Calculated properties

When an O atom (in C3H11AlNO3; bonded to O and Al; accepting an H bond from O) of the adsorbed product of the step O-AlH2(NMe3)* + O3 → O-AlH(NMe3)(OOOH)* (earlier: AlH3(NMe3) binds at O-H and loses H as H2) on α-cristobalite SiO2 (101) with silanol number α_OH = 4.9 nm⁻² (single silanols) (surface coverage 0.61 nm⁻²) is calculated with r²SCAN ΔSCF on r²SCAN+rVV10 geometries (remark: not checked against measurements; the product may have lower forms), the O 1s BE shift due to initial-state effects (reference: O attached to one O in an isolated O3 molecule) is -1.26 eV. We ran PBEsol ΔSCF on HSE06 geometries on an O atom (bonded to 3 Al at 1.80 to 1.95 Å; 4.8 Å from the defect's centre; 4.0 Å into the amorphous Al2O3 from the interface at the C face (000-1) of 4H-SiC) at an O vacancy (charge -1; spin moment 1 μB; 1.8 Å into the amorphous Al2O3 from the interface at the C face (000-1) of 4H-SiC) in a stack of Al2O3 on 4H-SiC(0001) (remark: atoms' shifts narrowly missed their lab check; one small model of the interface) and found that its O 1s core-level shift in the initial-state approximation, with respect to the same atom in the absence of the defect is -0.19 eV and its final-state relaxation contribution to the O 1s BE shift vs. the same atom with no defect is 0.02 eV. When an O atom (bonded to 3 Zn at 2.00 to 2.07 Å and 1 In at 2.17 Å; 6.0 Å from the defect's centre; 6.9 Å into the amorphous InGaZn4O7 from the interface) at N on O's site with added H (charge +3; spin moment 1 μB; 5.8 Å into the amorphous InGaZn4O7 from the interface) in a stack of a-Al2O3-coated a-InGaZn4O7 is calculated with PBEsol ΔSCF on HSE06 geometries (remark: atoms' shifts narrowly missed their lab check; one small model of the interface; includes a wider rearrangement of the stack; atoms move off their sites), the initial-state (IS) core-level shift ΔE_IS of O 1s, with the mean binding energy inside the defect-free amorphous InGaZn4O7 taken as zero is 0.09 eV and the O 1s CLS, screening part (ref. mean line inside defect-free a-InGaZn4O7) is -0.10 eV. We ran r²SCAN ΔSCF on r²SCAN+rVV10 geometries on an O atom (in C8H10O2Ru; bonded to C, and to 2 W of the surface) of the adsorbed product of the step Ru(dmbd)(CO)3 → Ru(dmbd)(CO)2* + CO* (dmbd = 2,3-dimethylbutadiene) on bare W(110) (coverage 0.88 per nm²) (remark: not checked against measurements; the product may have lower forms) and found that its initial-state part of the O 1s shift (relative to O bonded to C in gaseous Ru(dmbd)(CO)3, after adding the adsorbate-free surface's work function) is 0.03 eV. When an O atom (bonded to C; O-C 1.15 Å) of intact adsorbed Mo(CO)6 on bare hexagonal La2O3(0001) (coverage 0.83 per nm²) is calculated with r²SCAN ΔSCF on r²SCAN+rVV10 geometries (remark: not checked against measurements; a bond of the surface opens), the initial-state part of the O 1s shift (relative to O bonded to C in gaseous hexacarbonylmolybdenum) is -1.37 eV. We ran r²SCAN ΔSCF on r²SCAN+rVV10 geometries on an O atom (in C4H10O3P; bonded to H and P) of reacted BuPO3H2 (split into C4H10O3P (on Ti) and H (on Ti)) on clean (100)-oriented TiN surface (surface coverage 0.56 nm⁻²) (remark: not checked against measurements; other products may be lower) and found that its initial-state part of the O 1s shift (relative to O bonded to H and P in gaseous BuPO3H2, after adding the adsorbate-free surface's work function) is -1.73 eV. When an O atom (bonded to C) of intact adsorbed CO2 on fluorinated (001)-oriented m-HfO2 slab with 7.6 bridge-bonded F atoms per nm² (surface coverage 0.95 nm⁻²) is calculated with r²SCAN ΔSCF on r²SCAN+rVV10 geometries (remark: not checked against measurements; one of several forms of this termination; the surface is metastable, as it has a lower form), the O 1s CLS in the initial-state approximation, relative to O bonded to C in isolated CO2 molecules is 1.12 eV. When an O atom (bonded to 4 Hf at 2.06 to 2.51 Å; 2.6 Å from the defect's centre; 4.3 Å into the amorphous HfO2 from the interface) at an O vacancy (charge -2; spin moment 2 μB; 5.1 Å into the amorphous HfO2 from the interface) in a stack of a-HfO2-coated a-Al2O3 is calculated with PBEsol ΔSCF on HSE06 geometries (remark: atoms' shifts narrowly missed their lab check; one small model of the interface; includes a wider rearrangement of the stack), the initial-state (IS) core-level shift ΔE_IS of O 1s, with the mean binding energy inside the defect-free amorphous HfO2 taken as zero is -0.19 eV and the O 1s CLS, screening part (ref. mean line inside defect-free a-HfO2) is -0.14 eV.